[DFT-PBEsol] HfPtSe2Te2, Ti substituting for Hf in a sheet, 1 in 6: lattice parameter a = 3.763 Å, lattice constant b = 6.207 Å, geometric thickness (center to center of the outermost atoms) = 3.661 Å, average nearest-neighbor distance at the 8-coordinate dopant site = 2.790 Å, relative change in area per atom = -0.850 %
[HSE06@PBE] HgZn2S2Se in #44: computed minimum direct band gap = 1.563 eV
[DFT-r2SCAN] Hf2ZrTiCu4Si8 in I4mm (remark: doubtful: it includes the strain energy of another functional's geometry): formation energy = -0.46 eV/atom
[PBEsol+D3] rhombohedral bismuth(III) iodide: computed band gap E_g = 2.28 eV [lab value: band gap = 1.67 eV]